{"compound": "In₂SbTe", "space_group": "P4/mmm", "method": "DFT (PBEsol)", "density of states within about 0.2 eV of the Fermi level [states/eV per atom]": 0.332, "mean Fermi velocity [10⁵ m/s]": 10.06, "shear modulus (Hill average) [GPa]": 23.89, "Young's modulus (Hill average) [GPa]": 62.39, "elastic constant C11 [GPa]": 78.77, "elastic constant C12 [GPa]": 54.19}
{"compound": "Nb2CrMn", "space_group": "Fm-3m", "system": "-1% uniaxial strain along [001]", "method": "DFT-LDA", "density of states within about 0.2 eV of the Fermi level [states/eV per atom]": 0.791, "mean Fermi velocity [10⁵ m/s]": 4.062, "energy relative to the unstrained cell [meV/atom]": 1.722, "uniaxial stress, positive in tension [GPa]": -3.863}
{"compound": "MnCrB₂", "space_group": "Amm2", "method": "OFR2", "density of states within about 0.2 eV of the Fermi level [states/eV per atom]": 0.598, "mean Fermi velocity [10⁵ m/s]": 2.840, "spin polarisation near the Fermi level [%]": 15.93, "largest spin moment on one atom [μB]": 1.901}
{"compound": "Ti₄Ru₃Cu", "space_group": "Pmmm", "method": "WC", "density of states within about 0.2 eV of the Fermi level [states/eV per atom]": 0.631}